DFT results

HSE gives ordered Ge0.375Sn0.375Si0.25 (Cm) a computed band gap of 0.63 eV.
r²SCAN predicts that the (11-20) surface of RhPt3 (R-3m) (8.2 Å film) has a D(E) averaged from about 0.2 eV below to about 0.2 eV above EF of 1.792 states/eV per atom.